{"compound": "tetragonal CdPbP₂", "space_group": "P-4m2", "method": "PBEsol", "frequency of the lowest Γ-point optical mode (negative values denote imaginary frequencies) [cm⁻¹]": 47.26, "reflectivity R(λ = 589 nm) [%]": 33.88, "refractive index at a wavelength of 589 nm": 3.230, "extinction coefficient k at 589 nm": 1.283, "refractive index at a wavelength of 193 nm": 1.109, "extinction coefficient k at 193 nm": 2.336}
{"compound": "trigonal YSc₄GaN₆", "space_group": "P3m1", "method": "MACE-MPA-0 (machine-learned potential)", "frequency of the lowest Γ-point optical mode (negative values denote imaginary frequencies) [cm⁻¹]": 79.73}